Computed values

compound	space group	system	method	remark	result
WMn$_{2}$Pt	P4/mmm	[110] axis strained uniaxially by -0.8%	WC	-	average DOS within approximately ±0.2 eV of the Fermi level 0.766 states/eV per atom; average electron speed at the Fermi level 3.892 10⁵ m/s; near-E$_{F}$ spin polarization -34.21 %; largest on-site spin moment 1.226 Bohr magnetons
Sc$_{2}$YAlN$_{4}$	P4mm	at the lattice parameters of Sc$_{2}$InAlN$_{4}$	HSE06	-	computed band gap 0.86 eV
SnTe3	P4/mmm	-	SevenNet-0 (machine-learned potential)	without LO-TO splitting	top zone-centre optical mode 75 cm^-1
Fe$_{2}$Pd$_{4}$CuPt	Cmmm	-	MACE-MPA-0 (machine-learned potential)	-	formation energy -0.12 eV per atom
Mo$_{6}$SnGe	Pm-3	-	PET-OMAD-S (machine-learned potential)	-	polycrystalline transverse sound velocity 3.398 km/s; Debye temperature from elastic constants 452.0 K
K$_{3}$RbMg$_{4}$Bi$_{4}$	I4mm	-	PET-MAD-S 1.6 (machine-learned potential)	-	Voigt–Reuss–Hill shear modulus 14.09 GPa; E$_{Hill}$ 34.53 GPa; largest normal-mode wavenumber at the simulation cell's Brillouin-zone center 258.5 cm^-1; formation energy referenced to the P4/nmm phases of RbMgBi and KMgBi 1.657 meV per atom; VRH Poisson's ratio 0.225; polycrystalline longitudinal sound velocity 2.934 km/s
Pb4HgS3Se2	R3m	-	PBEsol	without LO-TO splitting	top zone-centre optical mode 226 cm^-1
InGa$_{2}$PSb$_{2}$	Cm	-	M06	-	computed band gap 0.72 eV